We ran transition-state theory on ωB97M-V//r²SCAN+rVV10 on the reaction [C5H9O2]* + HfCl4 → Cl* + [C5H9O2]HfCl3 at a full inhibitor layer of pivalic acid (bound by tBuCOOH + OH* → C5H9O2* + H2O; 2.8 per nm²), less one molecule per cell, on amorphous SiO$_2$ with 4.1 OH per 100 Å² of surface (cell footprint 1.45 nm², gas pressure set to 10 Pa) (remark: not checked against measurements; one patch of a glass that a learned potential made; the slab has a lower form; with estimated vibrations) and found that its log10 of the rate constant from the adsorbed state in s⁻¹ at 250 °C is -1.5.
We ran transition-state theory on rev-vdW-DF2//r²SCAN+rVV10 on the reaction O-[C4H12NSi]* + HfCp2Me2 → O-Hf(C5H5)2Me* + [C4H12NSi]Me (HfCp2Me2 = bis(cyclopentadienyl)dimethylhafnium) at a full inhibitor layer of bis(dimethylamino)dimethylsilane (bound by SiMe2(NMe2)2 + H* → SiC4H12N* + C2H7N; 1.7 per nm²), less one molecule per cell, on amorphous HfO$_2$ with 6.7 OH per 100 Å² of surface (cell footprint 1.19 nm², gas pressure set to 10 Pa) (remark: not checked against measurements; an unconfirmed saddle; one patch of a glass that a learned potential made; other bonds change too; with estimated vibrations) and found that its log10 of the rate constant from the adsorbed state in s⁻¹ at 250 °C is -15.1.